{"formula": "TaSi2C3", "sg": "I-4m2, No. 119", "xc": "SevenNet-l3i5 (machine-learned potential)", "remark": "without LO-TO splitting", "highest Γ-point phonon frequency [cm^-1]": 749}
{"formula": "CdZn4Se5", "sg": "R3m, No. 160", "case": "under biaxial strain of -2.25% in the (0001) plane", "xc": "Stillinger-Weber (force field)", "ΔE vs. the undeformed cell [meV per atom]": 8.964, "half-trace of the in-plane stress tensor (compression negative) [GPa]": -2.646}
{"formula": "Bi3SbGe2O10", "sg": "P1", "xc": "DFT-PBEsol", "formation energy per atom [eV/atom]": -1.47}
{"formula": "V3GaO6", "sg": "R3", "case": "on the lattice of ScV3O6", "xc": "HISS", "total magnetic moment per atom [μ_B/atom]": 0.60}